When a neutral Sb atom on Si's site in H-saturated Si(001)-(2×1) surface (2.36 nm² supercell) is calculated with r²SCAN+rVV10, the Hirshfeld charge of the Sb atom (in the second atomic layer) is 0.12 e and the Hirshfeld charge of the Sb atom (in the top atomic layer, without that site's H) is 0.06 e.